Calculated properties

compound & symmetry & system & theory & remark & surface energy [J m⁻²] \\
\hline
Al2Te3 & I-42d & (100) surface & r²SCAN & - & 0.2 \\
ZrSe (001) & #109 & - & r²SCAN+rVV10 & - & 1.6 \\
Ti2BN & P63mc & (10-10) surface & r²SCAN & - & 2.5 \\
K2Li2Zn3S5 (001) & #82 & different surface termination & r²SCAN & may be polar & 0.9 \\
fcc thulium (311) & - & - & r²SCAN & - & 1.2 \\
CdIn2GeP4 (103) & #121 & - & r²SCAN+rVV10 & - & 0.9 \\
TlRhGeSeS3 (0001) & #148 & - & r²SCAN & - & 0.1 \\
CsNbN2 & I-42d & (112) surface & r²SCAN & may be polar & 1.4 \\